Computed values

According to r²SCAN+rVV10, Ni(001) on Ti-ended CaTiO3(010) (orthorhombic perovskite structure) (remark: this method failed a lab check: a work of adhesion's change between two substrates) has a W_sep of 1.90 J m-2, a metal–substrate work of adhesion Wa (not exceeding 2σ_metal) of 1.90 J m-2 and a Young's contact angle of 110 °. According to r²SCAN+rVV10, a film of fluorite CaF2(111) on monoclinic LaNbO4(22-1) has a W_sep of 1.62 J m-2, a minimum distance across the interface d_min of 2.38 angstrom and an interfacial dipole energy of -0.58 eV. According to r²SCAN+rVV10, Cmc21 SrBi2Ta2O9(100) on I-4 ZnAl2Se4(100) has a W_sep of 1.08 J m-2, a minimum distance across the interface d_min of 1.81 angstrom and an interfacial dipole energy of -0.92 eV. According to r²SCAN+rVV10, a film of rhombohedral PdCoO2(01-12) on orthorhombic Mo2C(101) has a W_sep of 2.92 J m-2, a minimum distance across the interface d_min of 1.94 angstrom and a ΔΦ (PdCoO2 relative to Mo2C) of 0.66 eV. At the r²SCAN+rVV10 level, a film of trigonal Pr2O2S(01-11) on rhombohedral RbHoSe2(10-11) shows a W_sep of 0.97 J m-2, a minimum distance across the interface d_min of 2.20 angstrom and an interfacial dipole energy of 0.30 eV. According to r²SCAN+rVV10, a film of monoclinic Ni3Sn4(100) on monoclinic As2Te3(100) (remark: this method failed a lab check: work of separation) has a W_sep of 1.57 J m-2. At the r²SCAN+rVV10 level, bilayer VOF3 shows a work of separation W_sep of 0.231 J m-2, a tangential interface stiffness (Kt) of 37.6 GPa/nm and a van der Waals gap (nucleus to nucleus) of 1.016 angstrom. According to r²SCAN+rVV10, Ni(001)/β-gallia-type Ga2O3(100) (remark: this method failed a lab check: a work of adhesion's change between two substrates) has a W_sep of 1.15 J m-2, a metal–substrate work of adhesion Wa (not exceeding 2σ_metal) of 1.15 J m-2 and a Young's contact angle of 127 °. According to r²SCAN+rVV10, a film of CsCl-type NdZn(110) on pyrochlore La2Zr2O7(110) (remark: this method failed a lab check: work of separation) has a W_sep of 1.12 J m-2. According to r²SCAN+rVV10, a film of cubic Ta3Al2C(100) on C15 YNi2(100) has a W_sep of 4.02 J m-2, a minimum distance across the interface d_min of 2.00 angstrom and a ΔΦ (Ta3Al2C relative to YNi2) of 0.13 eV. According to r²SCAN+rVV10, Cmcm TiSi2(001) on F-43m CdTe(110) (remark: this method failed a lab check: work of separation) has a W_sep of 0.84 J m-2. At the r²SCAN+rVV10 level, a film of L12 VIr3(100) on rhombohedral MgCN2(01-12) (remark: this method failed a lab check: work of separation) shows a W_sep of 1.24 J m-2. At the r²SCAN+rVV10 level, Co(0001)/Si-terminated RuSi(111) (remark: this method failed its lab check) shows a W_sep of 3.59 J m-2, a metal–substrate work of adhesion Wa (not exceeding 2σ_metal) of 3.59 J m-2 and a Young's contact angle of 66 °. According to r²SCAN+rVV10, Cu(111)/LaScO3(100) (remark: this method failed a lab check: a work of adhesion's change between two substrates) has a W_sep of 1.19 J m-2, a metal–substrate work of adhesion Wa (not exceeding 2σ_metal) of 1.19 J m-2 and a Young's contact angle of 111 °. According to r²SCAN+rVV10, F-43m AlSb(110) on P42/mnm GeO2(110) has a W_sep of 1.50 J m-2, a minimum distance across the interface d_min of 1.83 angstrom and an interfacial dipole energy of -0.99 eV. At the r²SCAN+rVV10 level, a film of tetragonal Sn(100) on perovskite YScO3(001) (remark: this method failed a lab check: work of separation) shows a W_sep of 0.90 J m-2. At the r²SCAN+rVV10 level, a film of CsCl-type PrHg(110) on cubic BAs(110) (remark: this method failed a lab check: work of separation) shows a W_sep of 1.81 J m-2. According to r²SCAN+rVV10, Fe(110) on HfO2(001) (baddeleyite structure) (remark: this method failed a lab check: a work of adhesion's change between two substrates) has a W_sep of 1.88 J m-2, a metal–substrate work of adhesion Wa (not exceeding 2σ_metal) of 1.88 J m-2 and a Young's contact angle of 110 °. According to r²SCAN+rVV10, a film of cubic YIr2(111) on trigonal Ti3O(0001) has a W_sep of 4.34 J m-2, a minimum distance across the interface d_min of 2.54 angstrom and a ΔΦ (YIr2 relative to Ti3O) of -1.04 eV. At the r²SCAN+rVV10 level, Bi(0001)/rutile-type TiO2(101) (remark: this method failed a lab check: a work of adhesion's change between two substrates) shows a W_sep of 0.33 J m-2, a metal–substrate work of adhesion Wa (not exceeding 2σ_metal) of 0.33 J m-2 and a Young's contact angle of 86 °. According to r²SCAN+rVV10, a film of tetragonal Ga2AsP(100) [zincblende (110)] on cubic SiGe(110) has a W_sep of 2.56 J m-2, a closest atomic contact across the interface of 2.29 angstrom and a dipole at the interface of -0.19 eV. At the r²SCAN+rVV10 level, R-3m Pt2Te3(0001) on Pnma NiSi(001) shows a W_sep of 0.94 J m-2, a minimum distance across the interface d_min of 2.55 angstrom and a ΔΦ (Pt2Te3 relative to NiSi) of 0.01 eV. At the r²SCAN+rVV10 level, a film of tetragonal Pd4Se(001) on cubic BaSe(100) (remark: this method failed a lab check: work of separation) shows a W_sep of 1.42 J m-2. At the r²SCAN+rVV10 level, a film of CsCl-type TmTl(100) on tetragonal Ba2ZnN2(001) (remark: this method failed a lab check: work of separation) shows a W_sep of 2.01 J m-2.